{"compound": "ZnF2(110) slab", "system": "reaction Zn* + 2 F* + 2 H2O(g) → Zn vacancy + Zn(OH)2(g) + 2 HF(g) at a top Zn atom (originally bonded to 5 F), lateral cell area of 1.65 nm²", "method": "RPBE//r2SCAN+rVV10", "remark": "r2SCAN+rVV10 missed its lab check on which materials etch", "overall reaction energy per atom removed [eV]": 2.45}
{"compound": "cubic cadmium monosulfide", "space_group": "F-43m, No. 216", "system": "Bi_S center", "method": "G0W0 from r2SCAN + r2SCAN relaxation energies", "remark": "spin-orbit coupling matters here, and is left out; a charge may not be stable; an unsure finite-size correction; not converged with the cell's size; not checked against measurements", "transition level above valence band (+5/+3) [eV]": 0.10}
{"compound": "a-InZnO (In:Zn = 1:3)", "system": "O atom (neighbours Zn at 1.91 Å (which has 4 O), Zn at 2.02 Å (5 O), In at 2.07 Å (3 O); 3.0 Å from the defect) at an O vacancy holding one H (charge -1; as H on metal; the missing O was bonded to 3 In and 1 Zn; nearest metals Zn at 1.8 Å, In at 1.9 Å, Zn at 2.0 Å, In at 2.8 Å and In at 3.7 Å)", "method": "HSE06 ΔSCF on r2SCAN geometries", "remark": "not checked against measurements; a learned potential made the glass; it may ionize in a larger cell; metals trap two of the electrons, and in HSE06 such forms are almost never as stable as charge +1; includes a lasting rearrangement of the glass; without the cell's charged background, about 0.2 eV higher per unit of positive charge", "core-level O 1s binding-energy shift (relative to its element's mean in the defect-free film) [eV]": -1.73}
{"compound": "monoclinic zirconium(IV) oxide", "space_group": "P2_1/c, No. 14", "system": "La_Zr center, overall spin moment 2 μB when the defect charge is +1, 1 μB when it is 0", "method": "HSE06 hybrid DFT", "remark": "the same atoms are lower as another defect; the host also self-traps holes; from an extrapolated curve; such barriers missed their lab check, and real ones can be far lower", "classical capture barrier from the configuration-coordinate curves (hole capture at charge 0) [eV]": 0.13, "Marcus capture barrier (hole capture at charge 0) [eV]": 0.16}
{"compound": "an O vacancy with added H near the interface of HfO2/SiO2 on Si(001) (model 2)", "system": "0.8 Å into the amorphous SiO2 from interface 1, the upper (001) face of Si against SiO2", "method": "HSE06 hybrid DFT", "remark": "one site in one model; not checked against measurements", "passivation reaction energy (negative if exothermic) exchanging atoms with H2 molecules (Fermi level at mid-gap of Si) [eV]": 1.13}
{"compound": "gas-phase dissociation GaMe(Me-amd) → Ga(Me-amd) + CH3", "system": "Me-amd: N,N'-dimethylacetamidinato", "method": "CCSD(T)//ωB97X-D3(BJ)", "remark": "not checked against measurements", "bond dissociation energy at 0 K [eV]": 1.29}
{"compound": "α-cristobalite SiO2(101) slab terminated with Cl at an areal density of 4.9 nm⁻²", "system": "etch step (*O)3SiCl + HF(g) + NH3(g) → (*O)2SiClF + *OH + NH3(g) (HF breaking the Si-O back bond, with NH3 as the proton's relay), periodic slab with a lateral area of 1.63 nm²", "method": "HSE06-D3(BJ)//r2SCAN+rVV10 with a CCSD(T) cluster correction", "remark": "r2SCAN+rVV10 missed its lab check on barriers; a better way to the gas may need less", "overall barrier (largest rise from any state to a later one, desorption included) [eV]": 1.06}
{"compound": "Si(100)-(2×1), with one H on each dimer atom", "system": "band of the rock of CH3 bonded to Si (the 3rd highest in wavenumber of 3 such; one mode per cell) at the reacting site after the step Si-H* + SiMe3(NMe2) → Si-SiMe3* + HNMe2, 1.2 nm² cell", "method": "DFT (PBEsol)", "remark": "not checked against measurements; the product may have lower forms", "infrared intensity (per cell, field normal to the surface) [km/mol]": 0.0}